First-principles data

RPBE//rev-vdW-DF2 run on cyclo[CH(CH2CH3)CH2CH2CH2CH2]* → cyclo[C(CH2CH3)CH2CH2CH2CH2]* + H* on the Al-terminated (100) surface of RuAl (remark: not checked against measurements) finished: Δ_rE for separately adsorbed species = 0.47 eV
rev-vdW-DF2 run on bare W(110), ordered monolayer of the phosphonic acid C6H7O3P (R-PO(OH)2 → RPO3H* + ½ H2, R = phenyl), 4.04 molecules per nm², 2 per cell (remark: this kind of calculation missed its lab check; such tilts were far too large) finished: tail tilt ⟨θ⟩ from the surface normal = 5 degrees